Simulation summary

Q: What does r2SCAN meta-GGA give for Ta diffusion along the Σ9 (114)[11̄0] symmetric tilt grain boundary in bcc Mo (remark: this method missed its lab check)?
A: The segregation energy from its most stable site in bulk Mo (negative if bound) is -0.40 eV.